PET-OMAD-S (machine-learned potential) predicts that Cd3Zn5Se4Te4 [R3m, rhombohedral] has a G_VRH of 19.16 GPa, a modulus of elasticity (Hill average) of 50.90 GPa, a C11 of 76.00 GPa, a C12 of 34.39 GPa, a C13 of 33.07 GPa and a C33 of 93.55 GPa.
PET-MAD-S 1.6 (machine-learned potential) gives Be8HfSc3 [Fmmm, orthorhombic] a G_VRH of 58.83 GPa, a modulus of elasticity (Hill average) of 144.2 GPa, an isotropic Poisson ratio (VRH) of 0.225, a longitudinal sound velocity vl (polycrystalline) of 6.578 km/s, an aggregate shear-wave velocity VS of 3.917 km/s and a Debye temperature derived from elastic moduli of 536.8 K.
r2SCAN predicts that MgHg3SeTe3 [R3m, rhombohedral] has a G_VRH of 14.23 GPa, a modulus of elasticity (Hill average) of 38.29 GPa, a C11 of 65.93 GPa, a C12 of 32.75 GPa, a C13 of 26.71 GPa and a C33 of 67.42 GPa.
MACE-MPA-0 (machine-learned potential) gives Pb3SnS4 [Cmmm, orthorhombic] (fixed Pb3SnSe4 cell) a G_VRH of 20.81 GPa, a modulus of elasticity (Hill average) of 51.03 GPa, an isotropic Poisson ratio (VRH) of 0.226, a longitudinal sound velocity vl (polycrystalline) of 3.106 km/s, an aggregate shear-wave velocity VS of 1.848 km/s and a Debye temperature derived from elastic moduli of 197.0 K.
PET-OMat-S (machine-learned potential) predicts that Ta2AgO6 [P-1, triclinic] has a G_VRH of 46.68 GPa, a modulus of elasticity (Hill average) of 120.6 GPa, an isotropic Poisson ratio (VRH) of 0.291, a longitudinal sound velocity vl (polycrystalline) of 4.582 km/s, an aggregate shear-wave velocity VS of 2.486 km/s and a Debye temperature derived from elastic moduli of 344.1 K.
MACE-MPA-0 (machine-learned potential) gives LaNi4Al2 [I4/mmm] a G_VRH of 45.91 GPa, a modulus of elasticity (Hill average) of 120.7 GPa, a C11 of 183.1 GPa, a C12 of 92.64 GPa, a C13 of 57.35 GPa and a C33 of 196.7 GPa.
PET-OMAD-S (machine-learned potential) gives TlCuSe [P63/mmc, hexagonal] a G_VRH of 15.60 GPa, a modulus of elasticity (Hill average) of 42.19 GPa, a C11 of 91.14 GPa, a C12 of 63.11 GPa, a C13 of 29.17 GPa and a C33 of 47.66 GPa.
SevenNet-0 (machine-learned potential) predicts that FeCoAl [I4mm, tetragonal] (remark: doubtful: it relaxed to a cell whose proportions differ from the given one's by over 8%) has a G_VRH of 61.09 GPa, a modulus of elasticity (Hill average) of 164.2 GPa, a C11 of 232.1 GPa, a C12 of 183.3 GPa, a C13 of 143.1 GPa and a C33 of 198.9 GPa.
PBEsol predicts that In3AlN2As2 [P3m1, trigonal] (remark: doubtful: the cell is unstable against strain in DFT) has a G_VRH of 18.28 GPa, a modulus of elasticity (Hill average) of 50.91 GPa, a C11 of 88.77 GPa, a C12 of 65.68 GPa, a C13 of 68.24 GPa and a C33 of 154.2 GPa.
r2SCAN predicts that KSbTe2 [R3m] (on the lattice of RbSbTe2) has a G_VRH of 13.61 GPa, a modulus of elasticity (Hill average) of 33.92 GPa, a C11 of 44.81 GPa, a C12 of 13.14 GPa and a C13 of 10.98 GPa.
r2SCAN gives wurtzite-derived Mg2SbN3 [Cmc21, orthorhombic] a G_VRH of 65.07 GPa, a modulus of elasticity (Hill average) of 166.8 GPa, an isotropic Poisson ratio (VRH) of 0.282, a longitudinal sound velocity vl (polycrystalline) of 7.011 km/s and an aggregate shear-wave velocity VS of 3.864 km/s.
PET-OMat-S (machine-learned potential) gives Nb2Mo3N5 [P-6m2] a G_VRH of 165.4 GPa, a modulus of elasticity (Hill average) of 425.3 GPa, a C11 of 542.0 GPa, a C12 of 189.6 GPa, a C13 of 221.0 GPa and a C33 of 642.9 GPa.
PET-OMat-S (machine-learned potential) predicts that MgZrPdIn [F-43m, cubic] has a G_VRH of 28.22 GPa, a modulus of elasticity (Hill average) of 76.83 GPa, a C11 of 109.2 GPa, a C12 of 84.02 GPa, a C44 of 48.05 GPa and an isotropic Poisson ratio (VRH) of 0.361.
MACE-MPA-0 (machine-learned potential) predicts that BaLa2O4 [Fd-3m, cubic] has a G_VRH of 28.33 GPa, a modulus of elasticity (Hill average) of 76.61 GPa, a C11 of 109.5 GPa, a C12 of 74.53 GPa, a C44 of 39.14 GPa and an isotropic Poisson ratio (VRH) of 0.352.
MACE-MPA-0 (machine-learned potential) gives Nb6PdGa [P-3, trigonal] a G_VRH of 65.90 GPa, a modulus of elasticity (Hill average) of 172.1 GPa, a largest normal-mode wavenumber at the simulation cell's Brillouin-zone center of 184.2 cm-1, a configurational energy (Pm-3 ordering taken as zero) of -11.51 meV per atom, an isotropic Poisson ratio (VRH) of 0.306 and a longitudinal sound velocity vl (polycrystalline) of 5.205 km/s.
MACE-MPA-0 (machine-learned potential) predicts that La4Sc3InO12 [P-1, triclinic] has a G_VRH of 72.78 GPa, a modulus of elasticity (Hill average) of 188.3 GPa, an isotropic Poisson ratio (VRH) of 0.294, a longitudinal sound velocity vl (polycrystalline) of 6.435 km/s, an aggregate shear-wave velocity VS of 3.477 km/s and a Debye temperature derived from elastic moduli of 482.2 K.
PET-OMat-S (machine-learned potential) predicts that Ni4BGe [P4/mmm, tetragonal] has a G_VRH of 43.41 GPa, a modulus of elasticity (Hill average) of 120.6 GPa, a C11 of 217.8 GPa, a C12 of 180.5 GPa, a C13 of 149.0 GPa and a C33 of 233.6 GPa.
r²SCAN+D3(BJ) predicts that ZrTi3Te8 [R-3m] has a G_VRH of 14.20 GPa, a modulus of elasticity (Hill average) of 36.36 GPa, a C11 of 74.36 GPa, a C12 of 17.95 GPa, a C13 of 11.27 GPa and a C33 of 35.96 GPa.
BEEF-vdW gives In6NP4As [P3m1, trigonal] a G_VRH of 27.62 GPa, a modulus of elasticity (Hill average) of 71.53 GPa, a C11 of 97.32 GPa, a C12 of 40.67 GPa, a C13 of 32.89 GPa and a C33 of 115.9 GPa.
SevenNet-l3i5 (machine-learned potential) predicts that KInI3 [R-3, rhombohedral] has a G_VRH of 3.55 GPa, a modulus of elasticity (Hill average) of 9.33 GPa, a C11 of 12.23 GPa, a C12 of 5.69 GPa, a C13 of 6.86 GPa and a C33 of 11.96 GPa.
PET-OMAD-S (machine-learned potential) gives LaLiGa [P63/mmc] a G_VRH of 17.37 GPa, a modulus of elasticity (Hill average) of 45.80 GPa, a C11 of 82.25 GPa, a C12 of 31.79 GPa, a C13 of 25.33 GPa and a C33 of 57.23 GPa.
PET-OMAD-S (machine-learned potential) predicts that Nb6C5N [P-31m, trigonal] has a G_VRH of 149.1 GPa, a modulus of elasticity (Hill average) of 381.3 GPa, a C11 of 508.9 GPa, a C12 of 180.8 GPa, a C13 of 155.7 GPa and a C33 of 583.2 GPa.
MACE-MPA-0 (machine-learned potential) gives PbBi2O6 [P-31m] (on the lattice of CaBi2O6) a G_VRH of 34.91 GPa, a modulus of elasticity (Hill average) of 95.14 GPa, a C11 of 233.4 GPa, a C12 of 155.3 GPa, a C13 of 95.44 GPa and a C33 of 91.81 GPa.
LDA gives ScSiS3 [P-31m, trigonal] a G_VRH of 24.23 GPa, a modulus of elasticity (Hill average) of 60.41 GPa, a C11 of 130.0 GPa, a C12 of 30.48 GPa and a C13 of 11.40 GPa.
MACE-MPA-0 (machine-learned potential) predicts that Nb2IrGe2 [P4/mbm, tetragonal] has a G_VRH of 68.03 GPa, a modulus of elasticity (Hill average) of 181.6 GPa, a C11 of 280.1 GPa, a C12 of 170.9 GPa, a C13 of 154.3 GPa and a C33 of 186.8 GPa.
PET-OMAD-S (machine-learned potential) predicts that Bi3Sb2Te2 [C2/m, monoclinic] has a G_VRH of 12.09 GPa, a modulus of elasticity (Hill average) of 33.00 GPa, an isotropic Poisson ratio (VRH) of 0.364, a longitudinal sound velocity vl (polycrystalline) of 2.685 km/s, an aggregate shear-wave velocity VS of 1.240 km/s and a Debye temperature derived from elastic moduli of 128.4 K.
EAM (force field) predicts that Ta2W4Mo [R-3m, rhombohedral] has a G_VRH of 120.9 GPa, a modulus of elasticity (Hill average) of 313.9 GPa, a C11 of 429.3 GPa, a C12 of 181.3 GPa, a C13 of 172.6 GPa and a C33 of 426.0 GPa.
SevenNet-0 (machine-learned potential) gives LuGaB2O6 [R-3, rhombohedral] a G_VRH of 73.70 GPa, a modulus of elasticity (Hill average) of 191.1 GPa, a C11 of 313.9 GPa, a C12 of 123.4 GPa, a C13 of 94.65 GPa and a C33 of 199.3 GPa.
MACE-MPA-0 (machine-learned potential) predicts that ordered In0.75Ga0.25Sb [R-3m, rhombohedral] has a G_VRH of 18.11 GPa, a modulus of elasticity (Hill average) of 48.11 GPa, a C11 of 70.48 GPa, a C12 of 29.04 GPa, a C13 of 40.44 GPa and a C33 of 58.87 GPa.
r2SCAN gives TiMnIrPt [Pmmm, orthorhombic] (remark: doubtful) a G_VRH of 100.1 GPa, a modulus of elasticity (Hill average) of 259.8 GPa, a M_orb for the most magnetic atomic species of 0.023 μB, an isotropic Poisson ratio (VRH) of 0.298, a longitudinal sound velocity vl (polycrystalline) of 5.004 km/s and an aggregate shear-wave velocity VS of 2.684 km/s.
SevenNet-l3i5 (machine-learned potential) predicts that Ag12AuIn3 [P4/mmm, tetragonal] has a G_VRH of 10.72 GPa, a modulus of elasticity (Hill average) of 30.83 GPa, a C11 of 97.33 GPa, a C12 of 74.52 GPa, a C13 of 76.18 GPa and a C33 of 97.71 GPa.
SevenNet-0 (machine-learned potential) gives Ba4CoCuSi6 [Fmm2, orthorhombic] a G_VRH of 22.59 GPa, a modulus of elasticity (Hill average) of 59.47 GPa, an isotropic Poisson ratio (VRH) of 0.317, a longitudinal sound velocity vl (polycrystalline) of 4.258 km/s, an aggregate shear-wave velocity VS of 2.206 km/s and a Debye temperature derived from elastic moduli of 251.2 K.